r2SCAN meta-GGA predicts that a Bi_Sn center in AgCu₂SnSe₄ [I-42m] (1 in every 4 substituted) has a density of states within about 0.4 eV of the Fermi level of 0.511 states/eV per atom. MACE-MPA-0 (machine-learned potential) predicts that a Sn_Mg center (next to 3 Mg, 1 Pd and 3 Rh) in Mg₆Rh₂Pd [P-3m1] (1 in every 24 substituted) has a substitution energy of -0.27 eV. HSE06 hybrid DFT predicts that Zr₃MoHf₂Ta₂C₄N₄ [C2/m] has a density of states within about 0.4 eV of the Fermi level of 0.241 states/eV per atom. r2SCAN meta-GGA predicts that C substituting for B in tetragonal Fe2B [I4/mcm] (1 in 8) has a density of states within about 0.4 eV of the Fermi level of 0.458 states/eV per atom, a spin polarisation near the Fermi level of -43.98 %, a net spin moment of the cell of 36.92 μB and a largest spin moment on one atom of 2.523 μB. r2SCAN meta-GGA gives Ga₂AlAsS₃ [Cm] a density of 3.563 g/cm³, a mean distance to the nearest neighbour of 2.268 Å, a lattice constant a of 12.73 Å, a lattice constant b of 3.785 Å, a lattice constant c of 6.616 Å and a β of the conventional cell of 99.33 °. r2SCAN+D3(BJ) gives a neutral Te_Ti center in a sheet of GeTiTe₃ (pure-element reservoirs, 30-atom supercell) (remark: doubtful: it includes the strain energy of another functional's geometry) a formation energy of 2.06 eV. PET-OMat-S (machine-learned potential) gives a neutral V_Te center (site 4 of 4) in Pb₈Se₃Te₅ [P-4m2] (pure-element reservoirs, 32-atom supercell) a formation energy of 1.81 eV. SCAN+rVV10 predicts that Ag₂HgSiS₃Se(010) [Cm] (film thickness 11.8 Å) (remark: doubtful: it includes the strain energy of another functional's geometry) has a surface energy of 0.44 J/m2. DFT (PBEsol) predicts that PtIn₄ [P4/nbm] has a formation energy of -0.25 eV/atom. MACE-MPA-0 (machine-learned potential) gives Sc₄SiTe₃(100) [I4/mmm] (film thickness 14.2 Å) a surface energy of 0.39 J/m2. PET-OMat-S (machine-learned potential) predicts that K3TiCl6 [R-3] has a volume of 30.7 Å³/atom. r2SCAN+rVV10 gives Ti₃Ir₂NiGa₃ [P-62m] a formation energy of -0.81 eV/atom. r2SCAN meta-GGA gives Mg₃Y₄Bi(11-20) [R-3m] (film thickness 13.3 Å) a calculated band gap of 0.00 eV. DFT-LDA predicts that Na₂TlPS₄(100) [I-42m] (film thickness 14.1 Å) has a calculated smallest direct gap of 2.344 eV. WC predicts that Cs₂SrZn₂Se₄(110) [C2/m] (film thickness 12.2 Å) has an ionization energy of 4.59 eV. r2SCAN meta-GGA predicts that an In_Ta center in C15 Laves phase TaV₂ (1 in every 8 substituted) has a lattice constant a of 7.126 Å, a mean distance from the doped site to its 16 nearest neighbours of 3.047 Å and a change in volume per atom of 1.030 %.